First-principles data

We ran DFT (LDA) on Te substituting for S in Pd2Se3S in P21 (1 in 4) (remark: doubtful) and found that its density of electronic states g(E) within roughly 0.4 eV on either side of the Fermi level is 0.329 states/eV per atom.
We ran DFT (LDA) on SiWO₄ in P4̄m2, no. 115 and found that its density of electronic states g(E) within roughly 0.4 eV on either side of the Fermi level is 0.403 states/eV per atom.